Calculated properties

| formula | symmetry | functional | energy offset ΔE to the next same-spin valence band [eV] |
|---|---|---|---|
| NiV2O6 | P-31m | r²SCAN+U | 0.00 |
| 21R hexagonal perovskite Ba₇Ca₂Mn₅O₂₀ | - | r²SCAN+U | 0.13 |
| K₃Cm(AsO₄)₂ | P2₁/m | r2SCAN | 0.05 |
| BaSrCeCrO₆ | P1 | r²SCAN+U | 0.00 |